{"formula": "BaZnCd6", "sg": "P4/mmm, No. 123", "case": "+2% equibiaxial strain in (110)", "xc": "DFT (PBEsol)", "density of electronic states g(E) within roughly 0.2 eV on either side of the Fermi level [states/eV per atom]": 0.472, "E(ε) − E(0) [meV/atom]": 3.706, "average in-plane stress (σxx + σyy)/2 (tensile > 0) [GPa]": 1.196}
{"formula": "Zr2Au4Zn3", "sg": "C2/m, No. 12", "xc": "DFT-LDA", "density of electronic states g(E) within roughly 0.2 eV on either side of the Fermi level [states/eV per atom]": 0.448}
{"formula": "Ba2IrAu", "sg": "R3m, No. 160", "case": "+2.4% equibiaxial strain in (0001)", "xc": "HSE06 hybrid DFT", "remark": "doubtful: the average over energy may be far from the value at the Fermi level itself, and can even change the other way", "density of electronic states g(E) within roughly 0.2 eV on either side of the Fermi level [states/eV per atom]": 0.543}
{"formula": "TaZn7", "sg": "Fm-3m, No. 225", "xc": "HSE06 hybrid DFT", "density of electronic states g(E) within roughly 0.2 eV on either side of the Fermi level [states/eV per atom]": 0.182}
{"formula": "ordered CuVSe1.5S1.5", "sg": "Pm, No. 6", "case": "+1.5% strain along [001], no Poisson relaxation", "xc": "optB88-vdW", "density of electronic states g(E) within roughly 0.2 eV on either side of the Fermi level [states/eV per atom]": 0.591}
{"formula": "Lu2AsO2", "sg": "I4/mmm, No. 139", "xc": "SOGGA", "density of electronic states g(E) within roughly 0.2 eV on either side of the Fermi level [states/eV per atom]": 0.143}
{"formula": "Ag2CuAl", "sg": "P4/mmm, No. 123", "xc": "DFT (PBEsol)", "density of electronic states g(E) within roughly 0.2 eV on either side of the Fermi level [states/eV per atom]": 0.292, "average Fermi velocity [10⁵ m/s]": 11.28, "polycrystalline shear modulus in the Voigt-Reuss-Hill approximation [GPa]": 37.82, "VRH Young's modulus [GPa]": 103.3, "single-crystal elastic constant C11 [GPa]": 157.9, "single-crystal elastic constant C12 [GPa]": 113.3}
{"formula": "ZrNi2Sb2", "sg": "I4/mmm, No. 139", "xc": "MS-PBEl", "density of electronic states g(E) within roughly 0.2 eV on either side of the Fermi level [states/eV per atom]": 0.505}
{"formula": "UHg2", "sg": "P6/mmm, No. 191", "case": "+2.4% equibiaxial strain in (0001)", "xc": "DFT-LDA", "density of electronic states g(E) within roughly 0.2 eV on either side of the Fermi level [states/eV per atom]": 1.805, "average Fermi velocity [10⁵ m/s]": 1.807, "spin polarization around the Fermi energy [%]": 59.16, "largest single-site spin moment (m_max) [μB]": 2.522}
{"formula": "BiSbS3", "sg": "C2/m, No. 12", "xc": "DFT (PBEsol)", "density of electronic states g(E) within roughly 0.2 eV on either side of the Fermi level [states/eV per atom]": 0.215}
{"formula": "MgYRh2Si2", "sg": "P-3m1", "xc": "MS0", "density of electronic states g(E) within roughly 0.2 eV on either side of the Fermi level [states/eV per atom]": 0.394}
{"formula": "PdNi5", "sg": "P-62m, No. 189", "case": "in the unit cell of MnNi5", "xc": "DFT (PBEsol)", "density of electronic states g(E) within roughly 0.2 eV on either side of the Fermi level [states/eV per atom]": 1.859, "spin polarization around the Fermi energy [%]": -83.31, "polycrystalline shear modulus in the Voigt-Reuss-Hill approximation [GPa]": 89.56, "VRH Young's modulus [GPa]": 242.8, "single-crystal elastic constant C11 [GPa]": 416.3, "single-crystal elastic constant C12 [GPa]": 224.0}
{"formula": "SnGe", "sg": "P-6m2", "xc": "rSCAN", "density of electronic states g(E) within roughly 0.2 eV on either side of the Fermi level [states/eV per atom]": 0.026}
{"formula": "Mn3FeB3C", "sg": "Pm, No. 6", "case": "+1.6% equibiaxial strain in (001)", "xc": "TASK", "density of electronic states g(E) within roughly 0.2 eV on either side of the Fermi level [states/eV per atom]": 0.331, "spin polarization around the Fermi energy [%]": 16.25, "largest single-site spin moment (m_max) [μB]": 2.804}
{"formula": "Fe7Ni2", "sg": "P-3m1", "xc": "DFT (PBEsol)", "density of electronic states g(E) within roughly 0.2 eV on either side of the Fermi level [states/eV per atom]": 1.155, "spin polarization around the Fermi energy [%]": -65.52, "largest single-site spin moment (m_max) [μB]": 2.611, "magnetocrystalline anisotropy energy (positive for an easy axis) [meV/atom]": -0.016, "magnetocrystalline anisotropy energy density (positive for an easy axis) [MJ/m³]": -0.236, "orbital magnetic moment of the most magnetic element [μB]": 0.046}
{"formula": "Au4Ni", "sg": "I4/mmm, No. 139", "xc": "DFT (PBEsol)", "density of electronic states g(E) within roughly 0.2 eV on either side of the Fermi level [states/eV per atom]": 0.504}
{"formula": "WCo2", "sg": "C2/m, No. 12", "xc": "optB88-vdW", "density of electronic states g(E) within roughly 0.2 eV on either side of the Fermi level [states/eV per atom]": 1.107}
{"formula": "NbW", "sg": "Amm2", "case": "+0.8% uniaxial strain along [001]", "xc": "DFT (PBEsol)", "density of electronic states g(E) within roughly 0.2 eV on either side of the Fermi level [states/eV per atom]": 0.614, "E(ε) − E(0) [meV/atom]": 0.621, "uniaxial normal stress (compression negative) [GPa]": 1.535}
{"formula": "Fe5Pb", "sg": "P-3m1, No. 164", "case": "in the unit cell of Fe5Ge", "xc": "r2SCAN meta-GGA", "density of electronic states g(E) within roughly 0.2 eV on either side of the Fermi level [states/eV per atom]": 0.480, "spin polarization around the Fermi energy [%]": -32.92, "largest single-site spin moment (m_max) [μB]": 2.631}
{"formula": "Mn2Ni4PtPd", "sg": "Pmmm, No. 47", "case": "+2.25% equibiaxial strain in (001)", "xc": "HISS", "density of electronic states g(E) within roughly 0.2 eV on either side of the Fermi level [states/eV per atom]": 0.221, "spin polarization around the Fermi energy [%]": -27.32, "largest single-site spin moment (m_max) [μB]": 4.448}
{"formula": "Pt6CdAl", "sg": "P4/mmm", "xc": "DFT-LDA", "density of electronic states g(E) within roughly 0.2 eV on either side of the Fermi level [states/eV per atom]": 0.824}
{"formula": "HfTaSi2C4", "sg": "P3m1, No. 156", "xc": "DFT-LDA", "density of electronic states g(E) within roughly 0.2 eV on either side of the Fermi level [states/eV per atom]": 0.368}
{"formula": "ErZrBi", "sg": "P4/nmm, No. 129", "case": "at 4.5 gigapascals", "xc": "HSE06 hybrid DFT", "remark": "doubtful", "density of electronic states g(E) within roughly 0.2 eV on either side of the Fermi level [states/eV per atom]": 1.168}
{"formula": "Nb2CS2", "sg": "R-3m, No. 166", "case": "ε_[11-20] = -0.8%, uniaxial", "xc": "mBEEF", "density of electronic states g(E) within roughly 0.2 eV on either side of the Fermi level [states/eV per atom]": 0.307}